DFT results

PBEsol+DMFT predicts that Fe3 La2 Sb4 Zn1 [P-4m2, #115] has a highest long-lived on-site d-electron moment in the paramagnetic (PM) phase of 2.279 μ_B and a maximum instantaneous local moment of a d shell of 2.527 μ_B. PBEsol+DMFT predicts that Al3 Cr1 Ni2 [P4/mmm, #123] (+2% biaxial strain in the (001) plane, other dimensions held) (remark: not the ground state) has a highest long-lived on-site d-electron moment in the paramagnetic (PM) phase of 2.813 μ_B and a maximum instantaneous local moment of a d shell of 3.242 μ_B. PBEsol+DMFT gives Cr2 Si2 Y1 [I4/mmm, #139] (-1% biaxial strain in the (001) plane) a highest long-lived on-site d-electron moment in the paramagnetic (PM) phase of 1.171 μ_B, a maximum instantaneous local moment of a d shell of 2.300 μ_B and a m*/m_band of 2.262. PBEsol+DMFT gives Co4 Fe1 In5 [P4/mmm, #123] a highest long-lived on-site d-electron moment in the paramagnetic (PM) phase of 1.782 μ_B, a maximum instantaneous local moment of a d shell of 2.268 μ_B and a m*/m_band of 2.799. PBEsol+DMFT gives C2CuN2Se2 [P21/c] (on the lattice of C2HgN2Se2) a highest long-lived on-site d-electron moment in the paramagnetic (PM) phase of 0.044 μ_B, a maximum instantaneous local moment of a d shell of 0.367 μ_B and a m*/m_band of 1.008. PBEsol+DMFT predicts that CaRuO4 [I41/amd] (-1% biaxial strain in the (001) plane) has a highest long-lived on-site d-electron moment in the paramagnetic (PM) phase of 1.252 μ_B and a maximum instantaneous local moment of a d shell of 1.943 μ_B. PBEsol+DMFT gives T′-phase La2CuO4 (+1.6% biaxial strain in the (100) plane, other dimensions held) a highest long-lived on-site d-electron moment in the paramagnetic (PM) phase of 0.128 μ_B, a maximum instantaneous local moment of a d shell of 0.703 μ_B and a m*/m_band of 1.328. PBEsol+DMFT gives Hf1 Nb1 S4 [P-3m1, #164] a highest long-lived on-site d-electron moment in the paramagnetic (PM) phase of 0.229 μ_B, a maximum instantaneous local moment of a d shell of 1.684 μ_B and a m*/m_band of 1.168. PBEsol+DMFT predicts that Ag2 Al3 Ni1 [P3m1, #156] (on the lattice of NiAg2In3) has a highest long-lived on-site d-electron moment in the paramagnetic (PM) phase of 0.087 μ_B, a maximum instantaneous local moment of a d shell of 0.956 μ_B and a m*/m_band of 1.169. PBEsol+DMFT predicts that Hf3 Nb1 O8 [Cmmm, #65] (-1% uniaxial strain along [001]) has a highest long-lived on-site d-electron moment in the paramagnetic (PM) phase of 0.936 μ_B and a maximum instantaneous local moment of a d shell of 1.481 μ_B. PBEsol+DMFT predicts that Ni2In [Cmcm] has a highest long-lived on-site d-electron moment in the paramagnetic (PM) phase of 0.114 μ_B, a maximum instantaneous local moment of a d shell of 0.988 μ_B and a m*/m_band of 1.582. PBEsol+DMFT predicts that Ga1 Li1 Pt1 Ti1 [P4/nmm, #129] has a highest long-lived on-site d-electron moment in the paramagnetic (PM) phase of 0.115 μ_B, a maximum instantaneous local moment of a d shell of 1.605 μ_B and a m*/m_band of 1.137. PBEsol+DMFT predicts that Co1 Fe1 Ti2 [P4/mmm, #123] has a highest long-lived on-site d-electron moment in the paramagnetic (PM) phase of 0.353 μ_B, a maximum instantaneous local moment of a d shell of 1.673 μ_B and a m*/m_band of 1.471. PBEsol+DMFT gives Ag1 I1 Ni2 O6 [R3, #146] (remark: not the ground state) a highest long-lived on-site d-electron moment in the paramagnetic (PM) phase of 1.885 μ_B and a maximum instantaneous local moment of a d shell of 1.924 μ_B. PBEsol+DMFT gives Ca1 Mn1 Sb2 [P4/nmm, #129] (+1.5% biaxial strain in the (001) plane) a highest long-lived on-site d-electron moment in the paramagnetic (PM) phase of 4.665 μ_B and a maximum instantaneous local moment of a d shell of 4.704 μ_B. PBEsol+DMFT gives Ba2LuRuO6 [P4/mmm] (on the lattice of Sr2LuRuO6) a highest long-lived on-site d-electron moment in the paramagnetic (PM) phase of 2.144 μ_B and a maximum instantaneous local moment of a d shell of 2.511 μ_B.